AcGeMoO6 [P312] by r2SCAN+U -> zz component of the Ac electric-field-gradient tensor in its principal axis system -10.4 ×10²¹ V/m², asymmetry parameter of the electric field gradient at Ac 0.01, zz component of the Ge electric-field-gradient tensor in its principal axis system -0.169 ×10²¹ V/m², asymmetry parameter of the electric field gradient at Ge 0.30, abs(CQ) for Ge 0.801 MHz, maximum germanium nuclear quadrupole resonance (NQR) frequency 0.132 MHz
EuZn2Ge2 [P4/nmm] by r²SCAN -> bulk modulus B0 70 GPa
Ta2CoSi2 [C2/m] by r²SCAN -> zz component of the Co electric-field-gradient tensor in its principal axis system 3.91 ×10²¹ V/m², asymmetry parameter of the electric field gradient at Co 0.53, abs(CQ) for Co 39.7 MHz, maximum cobalt nuclear quadrupole resonance (NQR) frequency 8.26 MHz
Cs2KAlSb2 [Ibam] by r2SCAN+rVV10 -> average Bader volume of Cs 43.9 Å3, average Bader volume of K 22.4 Å3, average Bader volume of Al 12.0 Å3, average Bader volume of Sb 57.6 Å3
V3(PO4)4 [P21/c] by r2SCAN+U -> shear modulus 37.2 GPa, E-modulus 90.4 GPa, Poisson's ratio σ 0.22, mass per unit volume 3.07 g cm⁻³, bulk modulus 47.1 GPa, A^U 1.2
TlAg2GaS4 [I-4] by r²SCAN -> electron occupation of the 6s subshell per thallium atom 1.2, occupied Tl 6s band center relative to the valence band maximum -6.81 eV, electron occupation of the 6p subshell per thallium atom 1.4, electron occupation of the 4d subshell per silver atom 9.8, occupied Ag 4d band center relative to the valence band maximum -2.96 eV, electron occupation of the 4s subshell per gallium atom 1.0
CaZnO2 [P3_121] by r²SCAN -> atomic volume 13.7 Å3/atom
La3AuO6 [P2/m] by r2SCAN shifted to the HSE06 gap -> refractive index n at 43° from [100] (λ = 589 nm) 2.04, RI at 589 nm (28° from the c axis) 2.25, index of refraction along b at a wavelength of 589 nm 2.29